First-principles data

DFT-r2SCAN predicts that Ta2Te [P4/nmm] has a highest phonon energy of 23 meV.
PBEsol with spin–orbit coupling predicts that CaMgAu5 [I-4m2] has a highest phonon energy of 38 meV.